Calculated properties

In the lab, Cl6IP (tetragonal, P-421m) shows a density of 2.53 g/cm³ (single crystal, X-ray density from lattice constants, X-ray diffraction). When triclinic Cl6IP (space group P1, #1) is calculated with r²SCAN+D4, the density is 2.38 g/cm^3 and the decomposition energy ΔE_d (compound minus competing phases) is 79 meV atom⁻¹. When tetragonal CoKNiTe2 (space group I-4m2, #119) is calculated with r²SCAN+rVV10, the density is 5.77 g/cm^3, the decomposition energy ΔE_d (compound minus competing phases) is 95 meV atom⁻¹, the cohesive energy (E_coh) is 3.56 eV/atom and the electronic density of states at the Fermi level N(E_F) is 0.45 per eV per atom. When tetragonal AuPd2SbSr (space group P4/nmm, #129) is calculated with r2SCAN, the density is 9.18 g/cm^3, the cohesive energy (E_coh) is 3.87 eV/atom and the electronic density of states at the Fermi level N(E_F) is 0.48 per eV per atom. We ran PBE on cubic IrMg (space group Pm-3m, #221) and found that its density is 11.86 g/cm^3, its cohesive energy (E_coh) is 4.65 eV/atom and its electronic density of states at the Fermi level N(E_F) is 0.89 per eV per atom. We ran r2SCAN on orthorhombic Mg2Na6PU (space group Pmmn, #59) and found that its density is 2.30 g/cm^3, its decomposition energy ΔE_d (compound minus competing phases) is 108 meV atom⁻¹, its cohesive energy (E_coh) is 2.03 eV/atom and its electronic density of states at the Fermi level N(E_F) is 0.52 per eV per atom. We ran r2SCAN on tetragonal BaIr2Mg2 (space group I4/mmm, #139) and found that its density is 8.56 g/cm^3, its cohesive energy (E_coh) is 4.22 eV/atom and its electronic density of states at the Fermi level N(E_F) is 0.16 per eV per atom. When monoclinic CuF9Li7 (space group C2, #5) is calculated with r2SCAN, the density is 3.15 g/cm^3, the decomposition energy ΔE_d (compound minus competing phases) is 23 meV atom⁻¹ and the cohesive energy (E_coh) is 4.26 eV/atom. When UCuGa (space group P63/mmc) is calculated with r2SCAN, the density is 11.66 g/cm^3, the decomposition energy ΔE_d (compound minus competing phases) is -34 meV atom⁻¹, the cohesive energy (E_coh) is 4.29 eV/atom and the electronic density of states at the Fermi level N(E_F) is 0.81 per eV per atom. When rhombohedral Al3Li3Ni2O8 (space group R-3m, #166) is calculated with r2SCAN, the density is 4.33 g/cm^3, the decomposition energy ΔE_d (compound minus competing phases) is 5 meV atom⁻¹ and the cohesive energy (E_coh) is 5.48 eV/atom. Experimentally, BiFeO3 (R3c) has a density of 8.31 g/cm³ (polycrystal, pycnometer). When rhombohedral bismuth iron oxide (space group R-3, #148) is calculated with r²SCAN+U, the density is 6.66 g/cm^3 and the decomposition energy ΔE_d (compound minus competing phases) is 72 meV atom⁻¹. We ran r²SCAN+U on tetragonal F6KV2 (space group P4/mmm, #123) and found that its density is 3.29 g/cm^3 and its decomposition energy ΔE_d (compound minus competing phases) is 6 meV atom⁻¹. We ran r2SCAN on L12 Ni3Pd and found that its density is 9.99 g/cm^3, its decomposition energy ΔE_d (compound minus competing phases) is 44 meV atom⁻¹, its cohesive energy (E_coh) is 4.48 eV/atom and its electronic density of states at the Fermi level N(E_F) is 1.24 per eV per atom. We ran PBE on trigonal FeGeMn (space group P-3m1, #164) and found that its density is 8.27 g/cm^3, its decomposition energy ΔE_d (compound minus competing phases) is 24 meV atom⁻¹, its cohesive energy (E_coh) is 4.27 eV/atom and its electronic density of states at the Fermi level N(E_F) is 0.72 per eV per atom. We ran r²SCAN+D4 on C4O2S4 (space group P21/c) and found that its density is 2.06 g/cm^3 and its decomposition energy ΔE_d (compound minus competing phases) is 271 meV atom⁻¹. We ran r2SCAN on GeN2H2 (space group I-42d) and found that its density is 3.22 g/cm^3, its decomposition energy ΔE_d (compound minus competing phases) is 10 meV atom⁻¹ and its cohesive energy (E_coh) is 3.87 eV/atom. When monoclinic La4N2Se3 (space group C2/m, #12) is calculated with PBE, the density is 5.60 g/cm^3, the decomposition energy ΔE_d (compound minus competing phases) is 12 meV atom⁻¹ and the cohesive energy (E_coh) is 5.77 eV/atom.